Computed values

r²SCAN ΔSCF on r²SCAN+rVV10 geometries gives a surface Ru atom (bonded to 9 Ru, and to Pt of the adsorbate; level with the adsorbate-free surface's top heavy atom; one of 3 alike) beside reacted Pt(MeCp)Me3 (split into C2H6Pt (on Ru), C6H7 (on Ru) and CH3 (on Ru)) on clean Ru(0001) (surface concentration Γ = 0.99 nm⁻²) (remark: its lab check passed, but had no case like this; other products may be lower) a Ru 3d5/2 core-electron binding energy (CEBE) from EF on a scale anchored to one measured line of 279.80 eV, a Ru 3d5/2 binding energy shift relative to the substrate peak of -0.19 eV, an initial-state part of BE(Ru 3d5/2) − BE(substrate Ru 3d5/2) of -0.12 eV and a ΔBE_final(Ru 3d5/2) vs. substrate peak of -0.07 eV.